Computed values

Task: estimate the r²SCAN result for a Zn atom (bonded to 5 O; 3.77 Å from the defect) at an O vacancy (charge 0; the missing O was bonded to 1 Ga and 3 Zn; nearest metals Zn at 1.7 Å, Ga at 1.8 Å, Zn at 2.2 Å, Zn at 3.3 Å and Zn at 3.5 Å) in low-density amorphous InGaZnO$_4$ (5.53 g/cm³) (remark: such values missed their lab check; a learned potential made the glass).
Answer: ⁶⁷Zn NQCC (C_Q) -26.9 MHz and asymmetry η$_Q$ of the quadrupole coupling tensor 0.30

Q: What does LAK on r2SCAN geometries give for SnO$_2$:W (P42/mnm, 2.08% of Sn sites, [W] = 5.7×10²⁰ cm⁻³) (periodic array of neutral dopants, at the undoped r2SCAN lattice, no spin-orbit coupling) (remark: not checked against measurements)?
A: The E$_F$ − E$_C$ is 0.837 eV.

Task: estimate the r²SCAN result for Co at the Σ9 (111)/(-1-15)[1-10] asymmetric tilt grain boundary in fcc Cu (one solute atom per 1.00 nm²) (remark: only its sign was checked against measurements).
Answer: Rice-Wang change in work of separation per solute atom, solute at its most stable site on either fracture surface (negative if embrittling) 0.02 eV and change in work of separation per area, solute in the most favourable surface site on either side of the fracture 0.00 J m-2

Task: estimate the rev-vdW-DF2//r2SCAN+rVV10 result for the reaction HF(g) → HF(surface, split or whole) on hydroxylated monoclinic HfO2(001), with 7.6 bridging OH per nm², after adsorbing 0.9 HF per nm² (1.05 nm² cell) (remark: not checked against measurements).
Answer: integral reaction energy at this coverage, averaged from zero coverage -1.43 eV